Computed values

Formula	Symmetry	Case	Theory	Remark	Result	experimental value
hexagonal Cu$_6$AlGa	#187	-	PET-MAD-S 1.6 (machine-learned potential)	-	lowest zone-center optical phonon frequency (negative if imaginary) 122.6 cm-1	-
hexagonal Ta$_3$Mo$_3$Ge$_2$Si	#189	-	DFT-r2SCAN	-	heat of formation -0.44 eV per atom	-
Hg2Zn3S5	R3m	-	r2SCAN+rVV10	-	calculated minimum direct energy gap 0.663 eV	-
tetragonal Fe$_4$Ag$_5$	#139	-	v2-sregTM	-	calculated E$_g$ 0.00 eV	-
trigonal InAl$_3$P$_4$	#156	-	DFT-r2SCAN	-	static dielectric constant 10.1	-
GeSi7	P-4m2	+4.5% biaxial strain in the (001) plane, other dimensions held	PBEsol0	-	calculated E$_g$ 1.39 eV	-
TaW2Cr	Imm2	-	DFT-PBEsol	-	average volume per atom 15.1 Å³/atom	-
rhombohedral LiScPb$_2$O$_6$	#146	-	DFT (LDA)	-	calculated E$_g$ 1.22 eV	-
orthorhombic Ba$_4$Zn$_3$CdSn$_4$	#44	-	SOGGA	-	near-Fermi-level density of states (DOS, window half-width ≈ 0.4 eV) 0.406 states/eV per atom	-
rhombohedral Na$_2$ZnSnCl$_6$	#146	-	r2SCAN+SOC	-	heat of formation -1.54 eV per atom	-
ZnSnAs2	I-42d	on the lattice of ZnSnP2	DFT-HSE06	-	calculated minimum direct energy gap 1.291 eV	unstrained ZnSnAs2 (I-42d): band gap 0.73 eV
trigonal InCdBiCl$_6$	#149	-	DFT-r2SCAN	-	calculated E$_g$ 3.25 eV	-
hexagonal LuTeH	#187	-	DFT-PBEsol	-	heat of formation -1.11 eV per atom	-
orthorhombic CaSn$_2$Se$_3$	#71	+0.75% shear deformation between [001] and [010]	DFT-PBEsol	doubtful	static dielectric constant 95.2	-
Ti7GaN2	Fm-3m	-	DFT-r2SCAN	-	a 8.255 angstrom; density ρ 5.111 g/cm^3; average nearest-neighbor distance ⟨d$_{NN}$⟩ 2.235 angstrom	-
Zr5Co	P4/mmm	+3% shear strain between [100] and [001]	EAM (force field)	-	lowest zone-center optical phonon frequency (negative if imaginary) 74.46 cm-1	-
rhombohedral CdTlAsSe	#160	-	DFT (LDA)	-	heat of formation -0.18 eV per atom	-
cubic Hf$_3$GeO$_8$	#215	-	DFT-PBEsol	-	B$_0$ 248 GPa	-
tetragonal BaCaTe$_2$	#123	-	HISS	-	average volume per atom 38.7 Å³/atom	-
cubic CsKBr$_2$	#225	lattice parameters set to RbKBr$_2$ values	DD-RSH-CAM	-	calculated minimum direct energy gap 7.426 eV	-
monoclinic NiCoSi$_2$	#4	-	DFT-r2SCAN	-	density ρ 6.706 g/cm^3; average nearest-neighbor distance ⟨d$_{NN}$⟩ 2.312 angstrom; a 4.410 angstrom; b-axis lattice constant 4.416 angstrom; c-axis length 4.420 angstrom; conventional unit-cell parameter β 90.25 degrees	-
rhombohedral Cd$_7$STe$_6$	#166	-	DFT-PBEsol	-	second-order elastic constant C$_{44}$ 30.04 GPa; ν (Hill average) 0.327; speed of sound (longitudinal, polycrystalline) 3.523 km s⁻¹; v$_t$ (polycrystal) 1.787 km s⁻¹; Debye temperature from elastic constants 201.6 K	-
rhombohedral MgTl$_2$S$_4$	#166	lattice parameters set to MgTl$_2$Se$_4$ values	BEEF-vdW	without LO-TO splitting	highest Γ-point phonon frequency 313 cm-1	-
LiLu2RuO6	P21/c	on the lattice of LiLa2RuO6	SOGGA	-	net spin moment 0.30 μB/atom	-
rhombohedral BaB$_2$HfO$_6$	#148	+2% [11$\bar{2}$0] uniaxial strain	rev-vdW-DF2	-	calculated E$_g$ 4.67 eV	-
rhombohedral Na$_4$BaP$_2$	#166	-	DFT-HSE06	without LO-TO splitting	highest Γ-point phonon frequency 248 cm-1	-
hexagonal HfTe	#187	pressure: 8 GPa	WC	-	near-Fermi-level density of states (DOS, window half-width ≈ 0.2 eV) 0.116 states/eV per atom	-
hexagonal La$_2$CuNiSb$_2$	#187	-	DFT-r2SCAN	-	near-Fermi-level density of states (DOS, window half-width ≈ 0.2 eV) 0.773 states/eV per atom; isotropically averaged Drude plasma energy 2.246 eV; ω$_p$ (basal plane) 2.557 eV; ħω_p,c 1.434 eV; orientation-averaged ρλ product 22.75 10⁻¹⁶ Ω m²; basal-plane resistivity scaling figure of merit (ρ$_{0λ}$) 18.22 10⁻¹⁶ Ω m²	-
orthorhombic HfZn$_5$	#65	-	HISS	-	near-Fermi-level density of states (DOS, window half-width ≈ 0.2 eV) 0.275 states/eV per atom	-
orthorhombic BaSnZnSb$_2$	#36	-	PET-MAD-S 1.6 (machine-learned potential)	-	heat of formation -0.53 eV per atom	-
hexagonal Nb$_4$ZnC$_2$S	#187	-	DFT-HSE06	-	near-Fermi-level density of states (DOS, window half-width ≈ 0.2 eV) 0.385 states/eV per atom	-
trigonal CsNaMoCl$_6$	#149	+1.2% equibiaxial strain in (0001)	DFT-PBEsol	-	net spin moment 0.22 μB/atom	-